- W(110) (clean surface), reaction Mo(cht)(CO)3 → C10H7MoO3* + H* (by C-H scission; Mo(cht)(CO)3 = tricarbonyl(cycloheptatriene)molybdenum) at a full inhibitor layer of 3-hexyne (bound by hexyne → C6H9* + ½ H2; 3.4 per nm²), 1.48 nm² surface unit cell: r2SCAN+rVV10 (remark: not checked against measurements; the top may be a constrained point on the way into the layer) transition-state energy (relative to the separated reactants) 2.49 eV
- SiO$_2$(101) (α-cristobalite, 4.9 Si-H/nm²), reaction Si-H* + Ru(PhEt)(Et-chd) → Si-Ru(Et-chd)(PhEt·H)* (Ru(PhEt)(Et-chd) = (1-ethyl-1,4-cyclohexadiene)(ethylbenzene)ruthenium), 1.63 nm² supercell, gas pressure 10 Pa: transition-state theory on rev-vdW-DF2//r2SCAN+rVV10 (remark: this method missed its lab check on sticking probabilities; a lower path may exist; the path runs on past a lower product; the product can fall back, so it assumes a further step that takes 1 s; with estimated vibrations) log10 of the net rate per site in s⁻¹, ignoring competing reactions (150 °C) -21.5, log10 of the net rate per site in s⁻¹, ignoring competing reactions (250 °C) -20.0, log10 of the net rate per site in s⁻¹, ignoring competing reactions (350 °C) -18.9, log10 of the net rate per site in s⁻¹, ignoring competing reactions (450 °C) -18.2
- clean TiN(100), H2 adsorbed on a full inhibitor layer of butyltrihydroxysilane (bound by Si(nBu)(OH)3 → SiC4H11O3* + ½ H2; 5.6 per nm²), 1.78 nm² surface unit cell: transition-state theory on rev-vdW-DF2//r2SCAN+rVV10 (remark: r2SCAN+rVV10 missed its lab check on layers' densities and losses) log10 of the rate constant of molecular desorption in s⁻¹ (150 °C) 12.0, log10 of the rate constant of molecular desorption in s⁻¹ (250 °C) 11.9, log10 of the rate constant of molecular desorption in s⁻¹ (350 °C) 11.9, log10 of the rate constant of molecular desorption in s⁻¹ (450 °C) 11.8
- non-crystalline Si$_3$N$_4$ with 4.3 surface NH$_2$ and 4.3 surface NH per square nanometer, bis(ethylcyclopentadienyl)ruthenium adsorbed on a full inhibitor layer of pinacolborane (bound by HBpin + H* → BC6H12O2* + H2; 1.7 per nm²), less one molecule per cell,, 1.16 nm² supercell, gas pressure 10 Pa: transition-state theory on ωB97M-V//r2SCAN+rVV10 (remark: not checked against measurements; one patch of a glass that a learned potential made; the slab has a lower form; with estimated vibrations) log10 of the equilibrium fractional coverage by the intact molecule, ignoring reactions (250 °C) -2.7
- Si(100)-(2×1), with one H on each dimer atom, carrying the product of Si-H* + Ru(C6H6)(chd) → Si-Ru(C6H6)(chd·H)*, H2 adsorbed, 1.18 nm² surface unit cell: HSE06-D3(BJ)//r2SCAN+rVV10 (remark: not checked against measurements) molecular adsorption energy (negative if bound) -0.10 eV
- amorphous HfO2 with 6.7 F per nm², reaction F* + HfCp(NMe2)3 → NMe2* + Hf(C5H5)F(NMe2)2 (HfCp(NMe2)3 = (cyclopentadienyl)tris(dimethylamido)hafnium), 1.19 nm² cell, gas at 10 Pa: transition-state theory on rev-vdW-DF2//r2SCAN+rVV10 (remark: this method missed its lab check on sticking probabilities; one patch of a glass that a learned potential made; the saddle may be that of another motion; the slab has a lower form) log10 of the net rate per site in s⁻¹, ignoring competing reactions (150 °C) 4.1, log10 of the net rate per site in s⁻¹, ignoring competing reactions (250 °C) 3.7, log10 of the net rate per site in s⁻¹, ignoring competing reactions (350 °C) 2.6, log10 of the net rate per site in s⁻¹, ignoring competing reactions (450 °C) 1.7
- Ru(0001) (clean surface), reaction C7H18NSi* + H2O → SiMe3(NEt2) + OH* at a full inhibitor layer of (diethylamino)trimethylsilane (bound by SiMe3(NEt2) → SiC7H18N* + ½ H2; 1.9 per nm²), 1.57 nm² surface unit cell: optB88-vdW//r2SCAN+rVV10 (remark: r2SCAN+rVV10 missed its lab check on layers' densities and losses; other bonds change too) reaction energy (from the separated reactants to the separated products) 0.64 eV, desorption energy of the gaseous product 1.26 eV
- Cu(111) (clean surface), reaction C8H18O3P* → C8H17* + HO3P* at a full inhibitor layer of octylphosphonic acid (bound by OctPO3H2 → PC8H18O3* + ½ H2; 5.4 per nm²), 1.48 nm² surface unit cell: r2SCAN+rVV10 (remark: a surface atom is also pulled from its site; an unconfirmed saddle; other bonds change too) P-C distance at the transition state (a bond that the reaction breaks) 2.55 Å, lower bound on the transition state's imaginary frequency 68 cm-1
- Al$_2$O$_3$ (amorphous, bare surface), reaction Ru(tmm)(CO)3 → Ru(tmm)(CO)2* + CO (Ru(tmm)(CO)3 = tricarbonyl(trimethylenemethane)ruthenium) at a full inhibitor layer of (dimethylamino)trimethylsilane (bound by SiMe3(NMe2) → SiC4H12N* + CH3*; 0.9 per nm²), 1.11 nm² surface unit cell: rev-vdW-DF2//r2SCAN+rVV10 (remark: not checked against measurements; an unconfirmed saddle; one patch of a glass that a learned potential made) transition-state energy (relative to the separated reactants) 0.83 eV, activation barrier (from the adsorbed state) 1.62 eV, shift of the transition-state energy by the inhibitor (inhibited less uninhibited surface, each at its best site) 0.63 eV
- Mo(110) (clean surface), inhibitor layer of pinacolborane (bound by HBpin → BC6H12O2* + ½ H2), 1.54 nm² surface unit cell: rev-vdW-DF2//r2SCAN+rVV10 (remark: r2SCAN+rVV10 missed its lab check on layers' densities and losses) reaction energy per added molecule (from 0 to 0.7 per nm²) -1.33 eV